DFT results

(100) ordered Cd0.6Zn0.4S surface in Imm2, 4.0 Å slab; DFT (LDA); electron affinity: 3.58 eV
Ba3Zn4Ge2 in C2/m; SCAN+rVV10; density of states within about 0.4 eV of the Fermi level: 0.558 states/eV per atom
V5Co intermetallic in Cmmm, (010) slab, 12.2 Å slab; DFT (LDA); theoretical band gap: 0.00 eV
cobalt antimony sulfide in P21/c; PBEsol+DMFT; largest lasting moment of a d shell in the paramagnet: 0.065 μB; largest instantaneous moment of a d shell: 1.337 μB; mass enhancement of the quasiparticles: 1.218
(010) HgCd2SeTe2 surface in Cm, 6.8 Å slab; DFT (LDA); ionization energy: 5.40 eV
YAgS2 in Pnma, neutral Ag vacancy, 32-atom cell; DFT-HSE06 (remark: doubtful: the k-mesh, or the interpolation on it, may be too coarse); theoretical widest gap near the Fermi level: 3.210 eV
InNb4SiC2 in P-6m2, neutral vacant In site (VIn), 32 atoms per supercell; DFT-r2SCAN; mean outward shift of the defect site's first shell of neighbours: -0.009 Å; largest shift of a host atom: 0.072 Å
Ru3PtNi3Ge4 (ruthenium platinum nickel germanide) in P3m1, neutral Ru antisite on the Ge site (RuGe) (8-fold site), relative to the pure elements, supercell of 33 atoms; DFT-r2SCAN; defect formation energy: 1.79 eV
Co2Cu5 intermetallic in Immm, (100) slab, 6.1 Å slab; DFT (LDA); work function: 4.53 eV
ordered Sn0.25Ge0.75 in R3m, neutral vacant Ge site (VGe) (site 4 of 6), 32-atom supercell, Ge-rich conditions; DFT-r2SCAN; defect formation energy: 2.58 eV
NbW2Mo3 intermetallic in Cmmm, (100) slab, 9.0 Å slab; DFT-HSE06; work function: 4.70 eV
Sc3Co8Sn intermetallic in P3m1, substitutional Ru on the Co site (RuCo) (site 1 of 4), substitution level 1/24; r2SCAN+rVV10; density of states within about 0.4 eV of the Fermi level: 0.852 states/eV per atom; spin polarisation near the Fermi level: -55.38 %; net spin moment of the cell: 33.74 μB; largest spin moment on one atom: 1.849 μB
2H-CdI2 in P-3m1, sheet, 2 layers; DFT-r2SCAN; electron affinity: 3.77 eV
ordered SrNi2Ge0.5Si0.5 in P-3m1; DFT-PBEsol; lowest optical phonon at the zone centre (negative if imaginary): 45.33 cm⁻¹
ordered ZnS0.25Se0.75 in Cm, neutral vacant Zn site (VZn) (site 2 of 4), 32 atoms per supercell; DFT-r2SCAN; mean outward shift of the defect site's first shell of neighbours: -0.099 Å; largest shift of a host atom: 0.141 Å
TiNbNi intermetallic in Ima2; DFT-r2SCAN; lattice constant a: 4.858 Å; lattice constant b: 6.095 Å; lattice constant c: 6.100 Å
NaMgCuF6 (sodium magnesium copper fluoride) in P312, (11-20) slab, 10.3 Å slab; DFT-r2SCAN (remark: doubtful: the run may have ended in a false, metastable or unconverged electronic or spin state); electron affinity: 7.57 eV
ordered Sc0.625Al0.375N in P4mm, neutral Al antisite on the Sc site (AlSc) (site 1 of 4), 32 atoms per supercell; DFT-r2SCAN; mean outward shift of the defect site's first shell of neighbours: -0.055 Å; largest shift of a host atom: 0.078 Å
Ru2Si (ruthenium silicide), slab cut parallel to the (010) plane, t ≈ 8 Å, outermost Ru atoms replaced with Pd; DFT-HSE06; work function: 4.63 eV
CsTiTeSe in Cc; DFT-r2SCAN; volume: 39.7 Å³/atom
AgRu in R-3m, (11-20) surface, 5.4 Å film; DFT (LDA); work function: 4.59 eV
ordered Pb3CdSe0.5Te3.5 in Pm, neutral Cd antisite on the Pb site (CdPb) (site 6 of 6), relative to the pure elements, supercell of 32 atoms; DFT-r2SCAN; defect formation energy: 0.24 eV
(100) ordered CdS0.6Se0.4 surface in Immm, 3.9 Å slab; DFT (LDA) (remark: doubtful: it includes the strain energy of another functional's geometry); surface energy: 0.53 J/m2
HfZr2TiN4 in P3m1, (11-20) surface, 6.2 Å film; DFT-PBEsol; density of states within about 0.2 eV of the Fermi level: 0.641 states/eV per atom